Zr2Co2Zn (P4/mbm) by r2SCAN -> magnetic moment 0.00 μB/atom
Al2Co15Pr2(11-23) (R-3m, #166) by r2SCAN -> surface energy γ 1.83 J m⁻²
Hf3Se (Cmcm) by r2SCAN -> magnetic moment 0.00 μB/atom
ZnLi2GeTe4(100) (I-4, #82) by r²SCAN+rVV10 -> surface energy γ 0.44 J m⁻²
BiAg2KS3(011) (P-1, #2) by r²SCAN+rVV10 -> surface energy γ 0.44 J m⁻²
beta-bismuth tetratitanate(40-3) by r2SCAN -> surface energy γ 0.78 J m⁻²
gallium monotelluride (GaTe) (I4/mcm, #140) by r²SCAN+rVV10 -> formation energy per atom -0.23 eV per atom; vs measured: GaTe (C2/m): formation enthalpy -78.8 kJ/mol, or -0.40835 eV/atom (298 K, calorimetry)
Co12Zr2P7 (P-6, #174) by r2SCAN -> formation energy per atom -0.72 eV per atom
Ga7ScGd24O48 (Cm, #8) by HSE06 -> calculated SOC-corrected band gap 5.28 eV
LiTi63 (Fmm2) by r2SCAN -> D_calc 4.54 g/cm³, formation energy ΔEcp relative to the most competing phases 38 meV/atom, cohesive energy 4.60 eV per atom, density of states at the Fermi level 0.80 per eV per atom
Pd6Al (R-3m), (10-10) surface by r2SCAN -> surface energy γ 1.61 J m⁻²
BeAg2GeS4(101) (I-4, #82) by r2SCAN -> surface energy γ 0.46 J m⁻²